First-principles data

C-type yttria, Oᵢ-Oᵢ pair, charge -2, C1 symmetry, local vibrational mode: the 3rd highest of 4; r2SCAN meta-GGA (remark: may lie within the host's longitudinal optical band); fraction of the mode's kinetic energy on one O atom 2.65 Å from the defect O atom: 0.21; fractional contribution to the mode kinetic energy from the defect's oxygen closest to yttrium: 0.15; fraction of the mode's kinetic energy on one O atom 2.66 Å from the defect O atom: 0.09; fraction of the mode's kinetic energy on one O atom 2.63 Å from the defect O atom: 0.06; fraction of the mode's kinetic energy on one O atom 2.59 Å from the defect O atom: 0.06; fraction of the mode's kinetic energy on one O atom 2.69 Å from the defect O atom: 0.04
ZB indium(III) phosphide, O_P-Be_In pair, charge +2, Cs symmetry, local vibrational mode: the 4th highest of 8 found about its light atoms; r2SCAN meta-GGA; kinetic energy distribution (KED) fraction for the Be atom in the defect: 0.57; kinetic energy distribution (KED) fraction for the O atom in the defect: 0.11; greater of the fractional contributions to the mode kinetic energy from the 2 P neighbours 2.16 Å away from the Be of the defect: 0.10; lower of the kinetic energy distribution (KED) fractions for the 2 phosphorus atoms 2.16 Å from the defect's beryllium: 0.10; fraction of the mode's kinetic energy on a P atom 1.60 Å from the defect's O atom: 0.08; vibration angle of the defect's Be atom from a ⟨110⟩ direction: 12 deg
zinc-blende gallium(III) arsenide (F4̄3m), V_As-B_Ga pair, charge +3, C3v symmetry, local vibrational mode: the highest of 2, 2-fold degenerate; r2SCAN meta-GGA; kinetic energy distribution (KED) fraction for the B atom in the defect: 0.93; KE(As)/KE(mode) for As at 2.06 Å from defect B (maximum over 3 such atoms): 0.02; proportion of the vibrational mode's kinetic energy carried by an As neighbour 2.06 Å away from the B of the defect (2nd greatest share of 3 such neighbours): 0.02; KE(As)/KE(mode) for As at 2.06 Å from defect B (3rd highest ratio of 3 such atoms): 0.02
4H-silicon carbide (P6₃mc), P_Si-Cl_C pair, 4H polytype, charge +1, Cs symmetry, local vibrational mode: the highest of 3, mostly of atoms other than the defect's P, in a phonon gap; r2SCAN meta-GGA; greater of the fractional contributions to the mode kinetic energy from the 2 C neighbours 1.81 Å away from the P of the defect: 0.59; fraction of the mode's kinetic energy on a Si atom 2.47 Å from the defect's P atom: 0.12; lower of the kinetic energy distribution (KED) fractions for the 2 carbon atoms 1.81 Å from the defect's phosphorus: 0.04; kinetic energy distribution (KED) fraction for the P atom in the defect: 0.04